First-principles data

Crystal & Symmetry & System & Functional & Remark & Work function Φ [eV] \\
\hline
FeRhPdZn(110) slab & F-43m, cubic & 6.3 Å thin film & DFT-PBEsol & - & 4.84 \\
MgAgZn2 & I-4m2 & (100) surface, 8.2 Å film & DFT (LDA) & - & 4.18 \\
BaCu4P2 & C2/m & (110) surface, 11.4 Å film & DFT-PBEsol & - & 4.46 \\
LuAu3(100) slab & Pmmn, orthorhombic & 7.4 Å thin film & DFT-HSE06 & - & 4.13 \\
Ca2Pd2Au3(001) slab & C2/m, monoclinic & 6.4 Å thin film & DFT-HSE06 & - & 4.24 \\
WSnS2Se2 & Cm & sheet, 3 layers & r2SCAN-L & doubtful & 5.75 \\
CoCrAs2(100) slab & Pmn2_1, orthorhombic & 10.4 Å thin film & DFT-PBEsol & - & 4.65 \\
Ru3Pt5(110) slab & P4/mmm, tetragonal & 3.8 Å thin film & DFT-PBEsol & - & 5.62 \\
La3ZnAl3Si2(10-10) slab & P-62m, hexagonal & 18.7 Å thin film & HISS & - & 2.40 \\
CoV(110) slab & Pm-3m, cubic & 12.1 Å thin film & rev-vdW-DF2 & - & 4.89 \\
Nb2CSSe & P3m1, trigonal & isolated sheet, 2 monolayers & r2SCAN+rVV10 & doubtful & 5.18 \\
Co4GaSe8(001) slab & F-43m, cubic & 10.0 Å thin film & vdW-DF3-opt1 & - & 5.28 \\
PdNi2Sn4(10-11) slab & R-3m, rhombohedral & 10.6 Å thin film & DFT-PBEsol & - & 4.44 \\
V2WSi6(001) slab & C222, orthorhombic & 19.1 Å thin film & DFT-PBEsol & - & 4.23 \\
Hf3P(010) slab & Cmcm, orthorhombic & 10.2 Å thin film & SOGGA & - & 4.02 \\
Ta2PdAl3(10-10) slab & P6_3/mmc, hexagonal & 13.4 Å thin film & r2SCAN+SOC & - & 4.21 \\
NiTeS2(11-20) slab & R-3m, rhombohedral & 5.1 Å thin film & DFT-r2SCAN & - & 5.06 \\
Zr4CSb2As & - & (11-20) film, about 7 Å thick, with P for the outermost Sb & DFT-r2SCAN & - & 3.72 \\
Ni3AgSn3(010) slab & Cm, monoclinic & 8.2 Å thin film & DFT-PBEsol & - & 4.49 \\
VRuCoGa(110) slab & F-43m, cubic & 4.1 Å thin film & WC & - & 4.55 \\
Y3Rh2Sn(101) slab & P4/mmm, tetragonal & 9.7 Å thin film & DFT-r2SCAN & - & 3.24 \\
CaNi4Sb2 & P42/mnm & (100) surface, 11.3 Å film & DFT (LDA) & - & 3.90 \\
RuGeSi(001) slab & P4/nmm, tetragonal & 5.4 Å thin film & DFT-HSE06 & - & 4.98 \\
YMn2Ga4(101) slab & I4/mmm, tetragonal & 4.0 Å thin film & DFT-HSE06 & - & 4.55 \\